Crystal & Case & Functional & Remark & Result \\
\hline
gas-phase dissociative ionization e⁻ + TeCl(NHMe) → TeCl + NHMe⁺ (rearranged) + 2 e⁻ & - & ωB97M-V//ωB97X-D3(BJ) & not checked against measurements & minimum energy thermochemically required for the reaction at 0 K 8.08 eV \\
bare Ru(0001) & band of the bend of CH bonded to two C and Ru (mixed with the bend of NH bonded to C and Ru; C-C stretch of CH bonded to two C and Ru; the 4th highest in wavenumber of 7 such; 3 modes per cell) at the reacting site after the step aniline → NHPh* + H* (aniline dissociates at a bond to H), 1.0 nm² cell & r²SCAN+rVV10 & such values missed their lab check in r2SCAN+rVV10; the product may have lower forms & harmonic band position averaged over modes with intensities as weights 1126 1/cm; ω_harm (D in place of H) 834 1/cm \\
gaseous TiCpMe & name: (cyclopentadienyl)(methyl)titanium & r²SCAN-D4//ωB97X-D3(BJ) & not checked against measurements & vertical ionization potential 6.23 eV; adiabatic IP 6.11 eV; vertical first electron affinity 0.39 eV \\
the second transition state in the aqueous oxidation of the Si-H bond of SiH2F-H by peracetic acid & 3 further explicit waters, etchant at 1 mol/L, multistep oxidation; at this point: H-O forms, Si-H breaks, O-O breaks and H transfer & B3LYP-D4/C-PCM & - & Si–H(leaving group) distance 1.583 angstrom; imaginary-mode frequency ν_i (magnitude) 564 1/cm \\
amorphous InGaZnO_x (In/Ga/Zn molar ratio 1/2/1) & In atom (neighbours O at 2.02, 2.05, 2.23, 2.29, 2.33 and 2.60 Å; nearest metal Ga at 3.24 Å; 2.66 Å from the defect) at interstitial H (charge +1; as a hydroxyl; nearest metals Ga at 2.5 Å, In at 2.7 Å, Zn at 2.7 Å, In at 2.9 Å and Ga at 2.9 Å) & HSE06 ΔSCF on r²SCAN geometries & not checked against measurements; a learned potential made the glass; without the cell's charged background, about 0.2 eV higher per unit of positive charge & ΔE_B(In 3d) with respect to the pristine-film In average 0.33 eV \\
amorphous SiO2 with 4.1 OH per nm² & reaction O-H* + HfCp(NMe2)3 → O-Hf(C5H5)(NMe2)2* + HNMe2 (HfCp(NMe2)3 = (cyclopentadienyl)tris(dimethylamido)hafnium) at a full inhibitor layer of trimethoxy(phenyl)silane (bound by SiPh(OMe)3 + H* → SiC8H11O2* + CH4O; 2.1 per nm²), less one molecule per cell,, 1.45 nm² cell & r²SCAN+rVV10 & not checked against measurements; one patch of a glass that a learned potential made; the reference layer relaxed to a lower form; the slab has a lower form & TS energy relative to separated reactants -0.84 eV; activation energy E_a referenced to the adsorbed state 0.25 eV; inhibitor-induced shift in transition-state energy (inhibited minus uninhibited surface, each at its best site) 0.76 eV; reaction energy to the adsorbed products, relative to the separated reactants -1.71 eV; energy of the separated products relative to the separated reactants -1.43 eV \\
amorphous InGaZnO_x (In/Ga/Zn molar ratio 1/3/6) & Ga atom (with a share of the trapped electrons; neighbours O at 1.84, 1.87 and 1.93 Å; nearest metal Ga at 2.37 Å; 5.21 Å from the defect) at an O vacancy holding one H (charge -1; as H on metal; the missing O was bonded to 1 Ga and 3 Zn; nearest metals Ga at 1.8 Å, Zn at 1.9 Å, Zn at 2.2 Å, Zn at 2.6 Å and Zn at 3.3 Å) & r2SCAN & such values missed their lab check; a learned potential made the glass; metals trap two of the electrons, and in HSE06 such forms are almost never as stable as charge +1; the sign means little, as η is near 1 & nuclear quadrupole coupling constant C_Q of ⁷¹Ga 17.3 MHz; quadrupole asymmetry parameter η 0.92 \\
the reaction cyclo[CCHCH(O)CH2CH2CH]* → cyclo[CCCH2CH2CH(O)CH]* + H* on W(110) & - & optB88-vdW//rev-vdW-DF2 & the same calculation in rev-vdW-DF2 missed its lab check & activation barrier relative to the adsorbed reactant 0.38 eV \\